DFT (r2SCAN) gives an added magnesium atom in amorphous silicon oxycarbide with 9% C and no H (in charge state 0, mean value across supercells) (remark: the glass is a bond-switching model) a Bader atomic charge of Mg at the migration starting point of 1.74 e, a M_tot at the migration IS of 0.0 μ_B, a shortest interatomic distance to Mg in the initial state of migration of 1.90 Å and a distortion energy of the amorphous matrix in the initial state of migration of 5.85 eV.
HISS predicts that Sb_La in hexagonal lanthana [P-3m1, No. 164] (total magnetic moment 0 μB for q = +2 and 1 μB for q = +1, metastable configuration at q = +1) (remark: one charge is never the lowest (negative U); this method missed its lab check) has a (2+/1+) double donor level above the valence band of 4.02 eV and a (2+/1+) double donor level below the conduction band of 1.87 eV.
PBEsol on r2SCAN geometries gives Mn replacing Ti at the peak of the γ-surface path for a 1/3[-12-10] displacement on (10-10) in titanium [P63/mmc, No. 194] (remark: not checked against measurements; this method finds another magnetic state) an E_seg at the site nearest the fault plane, negative for binding of 0.083 eV and an E_seg at the most stable site near the fault, negative for binding of -0.116 eV.
HISS gives Fe_Hf in ordered Hf0.5Zr0.5O2 [Pc, No. 7] (total magnetic moment 4 μB for q = +2 and 5 μB for q = +1, metastable configuration at q = +2) (remark: the same atoms are lower as another defect; may be a broken-symmetry spin state; the spin is unsure; the host also self-traps holes; such barriers missed their lab check, and real ones can be far lower) a classical activation energy for hole capture at charge +1, from the CC diagram of 0.04 eV and a Marcus hole-capture barrier, q = +1 of 0.04 eV.
DFT (r2SCAN) gives an O atom (bonded to 2 Ga and 1 Zn; to 2 Ga and 2 Zn without the defect; 3.47 Å from the defect) at interstitial H (charge +1; as a hydroxyl; nearest metals Ga at 2.4 Å, Zn at 2.6 Å, Zn at 2.9 Å, Ga at 3.2 Å and Zn at 3.2 Å) in gallium zinc oxide (amorphous, 1 Ga per 1 Zn) (remark: not checked against measurements; a learned potential made the glass; includes a lasting rearrangement of the glass; without the cell's charged background, about 0.2 eV higher per unit of positive charge; with the core hole its sign may differ) an initial-state O 1s binding energy relative to the average for oxygen in the defect-free film of -0.14 eV and an O 1s binding energy shift in the initial-state approximation, relative to the same atom without the defect of -0.74 eV.
DFT (r2SCAN) gives a Ga atom (with a share of the trapped electrons; neighbours O at 1.88 and 1.99 Å; H at 1.58 Å; nearest metal Ga at 2.40 Å; 1.0 Å from the defect) at an O vacancy with one H 2.3 Å away (charge -1; as H on metal; the missing O was bonded to 3 Ga; the metals nearest to the vacant site are Ga at 1.0 Å, Ga at 1.7 Å, Ga at 3.0 Å, Ga at 3.5 Å and Ga at 3.6 Å) in amorphous Ga2O3 (remark: such values missed their lab check; a learned potential made the glass; metals trap two of the electrons; includes a lasting rearrangement of the glass; the sign means little, as η is near 1) a ⁷¹Ga quadrupolar coupling constant C_Q of 27.3 MHz and an asymmetry parameter η of the electric field gradient tensor of 0.98.
HSE06 on r2SCAN geometries predicts that a Zn atom (bonded to 4 O at 1.91 to 2.12 Å) (the lower in coupling of 2 such) in gallium zinc oxide (amorphous, 1 Ga per 2 Zn) (non-defective cell, melt-quench realization 7) (remark: such values missed their lab check; a learned potential made the glass) has an electric quadrupole interaction constant C_Q(⁶⁷Zn) of -25.1 MHz.
DFT (r2SCAN) predicts that a Zn atom (bonded to 5 O at 2.01 to 2.13 Å) in gallium zinc oxide (amorphous, 5 Ga per 1 Zn) (non-defective cell, melt-quench realization 4) (remark: such values missed their lab check; a learned potential made the glass; the sign means little, as η is near 1) has an electric quadrupole interaction constant C_Q(⁶⁷Zn) of -8.9 MHz and an asymmetry parameter η of the electric field gradient tensor of 0.93.